DFT results

formula; space group; functional; result
BiMnWO6; No. 9; r2SCAN+U; "minimum W–O interatomic distance 1.82 angstrom; minimum Mn–O interatomic distance 1.91 angstrom; minimum Bi–O interatomic distance 2.23 angstrom"
perovskite TmNiO3; No. 62; r2SCAN+U; "minimum Ni–O interatomic distance 1.92 angstrom; minimum Tm–O interatomic distance 2.20 angstrom"
Ag3In2(AsO4)3; No. 15; r2SCAN meta-GGA; "minimum As–O interatomic distance 1.66 angstrom; minimum In–O interatomic distance 2.11 angstrom; minimum Ag–O interatomic distance 2.38 angstrom"
RuS2; No. 58; r2SCAN meta-GGA; "nearest-neighbour S–S distance 2.23 angstrom; minimum Ru–S interatomic distance 2.34 angstrom"
CuAuIn2S4; No. 42; r2SCAN meta-GGA; "minimum Cu–S interatomic distance 2.26 angstrom; minimum Au–S interatomic distance 2.32 angstrom; minimum In–S interatomic distance 2.49 angstrom"
Ti2Pt3Cu2; No. 12; r2SCAN meta-GGA; "nearest-neighbour Cu–Cu distance 2.48 angstrom; minimum Ti–Cu interatomic distance 2.58 angstrom; minimum Ti–Pt interatomic distance 2.61 angstrom; minimum Pt–Cu interatomic distance 2.63 angstrom"
Y4NiAg; No. 216; r2SCAN meta-GGA; "minimum Y–Ni interatomic distance 2.78 angstrom; nearest-neighbour Ag–Ag distance 3.06 angstrom; minimum Y–Ag interatomic distance 3.21 angstrom"
CoRhP; No. 129; r2SCAN meta-GGA; "minimum Co–P interatomic distance 2.21 angstrom; minimum Rh–P interatomic distance 2.24 angstrom"
Ra3P6O6N8; No. 147; r2SCAN meta-GGA; "minimum P–O interatomic distance 1.53 angstrom; minimum P–N interatomic distance 1.60 angstrom; minimum Ra–O interatomic distance 2.80 angstrom"
K2NaLuP2; No. 72; r2SCAN+rVV10; "minimum Lu–P interatomic distance 2.67 angstrom; minimum Na–P interatomic distance 2.92 angstrom; minimum K–P interatomic distance 3.25 angstrom"
C12H14N6Ni; P-1; r2SCAN+rVV10; "minimum N–H interatomic distance 1.03 angstrom; minimum C–H interatomic distance 1.08 angstrom; minimum C–N interatomic distance 1.16 angstrom; nearest-neighbour C–C distance 1.39 angstrom; minimum Ni–C interatomic distance 1.83 angstrom"
MgZr5; No. 189; r2SCAN meta-GGA; "nearest-neighbour Zr–Zr distance 3.14 angstrom; minimum Mg–Zr interatomic distance 3.16 angstrom"
LaAgSb; No. 194; r2SCAN+rVV10; "minimum Ag–Sb interatomic distance 2.83 angstrom; minimum La–Ag interatomic distance 3.10 angstrom; minimum La–Sb interatomic distance 3.31 angstrom"
CuNb(PO4)2; No. 11; r2SCAN meta-GGA; "minimum P–O interatomic distance 1.48 angstrom; minimum Cu–O interatomic distance 1.90 angstrom; minimum Nb–O interatomic distance 1.95 angstrom"
Na2MgZnF6; No. 14; r2SCAN meta-GGA; "minimum Mg–F interatomic distance 1.98 angstrom; minimum Zn–F interatomic distance 2.03 angstrom; minimum Na–F interatomic distance 2.27 angstrom"
SrMgPtAg; No. 160; r2SCAN meta-GGA; "minimum Mg–Pt interatomic distance 2.67 angstrom; minimum Mg–Ag interatomic distance 2.77 angstrom; minimum Sr–Pt interatomic distance 3.18 angstrom"